Simulation summary

| Formula | Symmetry | Functional | Result |
|---|---|---|---|
| VFe<sub>3</sub>Si<sub>2</sub> | #164 | r2SCAN meta-GGA | ΔH<sub>f</sub> -0.3 eV/atom |
| Hf<sub>2</sub>TaN<sub>3</sub> | #194 | r2SCAN meta-GGA | cell volume per atom 11 A^3/atom |